Simulation summary

Within HSE, cubic LiBeN [P213, No. 198] is found to have a computed smallest valence-to-conduction band separation at the same k-point of 4.57 eV.